DFT results

[PBEsol on HSE06 geometries] 4H-silicon carbide, nearest-neighbor Cᵢ–Ga_Si pair, 4H polytype, charge 0, spin 1/2, on the quasi-cubic site of Si, about Cs symmetry, nucleus: C with 3 Si at 1.85 to 1.86 Å and 1 Ga at 1.96 Å, 2.86 Å from the atom with the most spin, mean of 2 alike: isotropic ¹³C hyperfine coupling a = 8.31 MHz, axial ¹³C hyperfine coupling b (A∥ = a + 2b) = 1.18 MHz, net spin on the atom (in its Voronoi cell) = 0.010 electrons